First-principles data

Formula	Symmetry	System	Theory	Remark	Result
Cr4AuGaC2	P-6m2	Se substituting for C, 1 in 8	PBEsol+DMFT	-	largest persistent d-electron local moment in the paramagnet 2.552 μB; largest instantaneous d-electron local moment 3.088 μB
CaAs2(0 1 0) surface	P21/m, no. 11	9.4 Å film	WC	-	work function 4.0 eV
Y2Ni2Ga	Immm	-	r2SCAN+rVV10	-	mean density of states in a window of roughly ±0.4 eV centred on E_F 0.699 states/eV per atom
Nb4VRu	P4/mmm, no. 123	-	PET-OMat-S (machine-learned potential)	-	Hill shear modulus 40.18 GPa; Young's modulus (Voigt–Reuss–Hill average) 112.7 GPa; C11 275.2 GPa; C12 158.6 GPa; C13 144.9 GPa; C33 273.1 GPa
CoIn2	-	(101) thin film, about 8 Å thick, with Fe for the outermost Co	hybrid DFT (HSE06)	doubtful: the cells may be in different spin or electronic states, so their differences needn't come from the stated change	work function 4.2 eV
Rh2PtSn	P4/mmm	neutral Pt-on-Rh antisite, 32-atom cell, from the pure elements	DFT (PBEsol)	-	ΔE_f -0.2 eV
AgMnSe2	P-3m1	(10-10) surface, 9.8 Å film	DFT (PBEsol)	-	work function 5.1 eV
AlB2N2P	P3m1, no. 156	Si at the N position (site 2 of 4), 6.25% Si	hybrid DFT (HSE06)	-	mean density of states in a window of roughly ±0.4 eV centred on E_F 0.072 states/eV per atom
Ca4Au6In2Al7Ga	I-42m	-	DFT (r2SCAN)	-	mean atomic volume 21 Å³ per atom
InGa2AlO6(11-20) surface	R-3, no. 148	5.2 Å film	SevenNet-l3i5 (machine-learned potential)	-	E_surf 1.0 J m-2
AgPS	Pnma	-	hybrid DFT (HSE06)	-	lattice constant a 12.02 Å; lattice parameter b 3.546 Å; c-axis length 5.916 Å; crystal density 4.503 g/cc; mean nearest-neighbour distance 2.192 Å; minimum interatomic distance 2.066 Å
CaZnAsH	R-3m, no. 166	neutral H vacancy defect, 56-atom cell, from the pure elements	hybrid DFT (HSE06)	doubtful: it includes the strain energy of another functional's geometry	ΔE_f 1.1 eV